First-principles data

When cyclo[C(C(CH)(CH3))CHCHC(CH2)CHCH](ads) → cyclo[C(C(C)(CH3))CHCHC(CH2)CHCH](ads) + H(ads) on Ru(0001) is calculated with rev-vdW-DF2, the d(C–H) at the transition state for the bond being cleaved is 1.56 Å, the abs(ν_imag) at the TS, rigid slab is 804 cm^-1, the Q_ads^TS (Bader, net) is -0.89 e and the zero-point energy contribution to the forward activation barrier is -0.08 eV.